tetragonal NiPtAl2 [I-4m2], using the NiCuAl2 cell parameters by PBEsol -> net magnetization 0.00 μB/atom
Ba2Ag2CoO2Se2 [I4/mmm] by PBEsol -> net magnetization 0.26 μB/atom
cubic VCu3 [Pm-3m] by EV93 -> net magnetization 0.78 μB/atom
CaFeOS [Cmc21] by LDA -> net magnetization 0.00 μB/atom
tetragonal Ti3Cu4 [I4/mmm], +1% strain applied along the [001] axis by rev-vdW-DF2 -> net magnetization 0.06 μB/atom
cubic MoCo2 [Fd-3m] by r2SCAN -> net magnetization 1.36 μB/atom
L12 Fe3Ge, +0.8% equibiaxial strain in (001) by HSE06 -> net magnetization 2.13 μB/atom; vs experiment: unstrained Fe3Ge (cubic, Pm-3m): saturation moment per atom = 1.65 μB
tetragonal Rb2MnBr4 [I4/mmm] by r2SCAN (remark: not the ground state) -> net magnetization 0.71 μB/atom
trigonal ZrVI6 [P-31m] by PBEsol0 (remark: not the ground state) -> net magnetization 0.38 μB/atom
Hf2CrN [Immm], on the lattice of Hf2TiN by MN15-L -> net magnetization 0.50 μB/atom
hexagonal Co9Ni2Ir [P-62m] by PBEsol -> net magnetization 1.36 μB/atom
Zr2FeZn [P4/mmm] by PBEsol -> net magnetization 0.11 μB/atom
orthorhombic Ca2MnO3 [Immm] by LDA -> net magnetization 0.54 μB/atom
orthorhombic MnCoPtAu [Pmmm] by PBEsol (remark: not the ground state; doubtful: the run may have ended in a false, metastable or unconverged electronic or spin state) -> net magnetization 0.36 μB/atom
HfTiFe4 [F-43m] by AM05+SOC (remark: doubtful) -> net magnetization 1.06 μB/atom
L21 FeCo2Ge, +2.4% axial strain along [110] at fixed cross-section by HSE06 -> net magnetization 1.50 μB/atom; vs experiment: unstrained FeCo2Ge (Fm-3m): saturation moment per atom = 1.39 μB (at 4.2 or 5 K)
orthorhombic Ag2FeSiS4 [Fmm2] by TM -> net magnetization 0.00 μB/atom
α-oxygen (O) by r2SCAN+D3(BJ) -> net magnetization 1.00 μB/atom
triclinic CoC2N2S2 [P-1] by HSE06 -> net magnetization 0.00 μB/atom
CrZnAl2 [I-4m2], on the lattice of WZnAl2 by LAK -> net magnetization 0.65 μB/atom
cubic VFe3 [Pm-3m] by r2SCAN+SOC (remark: doubtful) -> net magnetization 1.19 μB/atom
ZrVCoSi2 [I-4m2] by AM05 -> net magnetization 0.40 μB/atom
tetragonal Na2MnSnS4 [I-4], using the Na2MnSnSe4 cell parameters by HSE12 -> net magnetization 0.00 μB/atom
orthorhombic CaMnAgGe2 [F222] by LDA -> net magnetization 0.77 μB/atom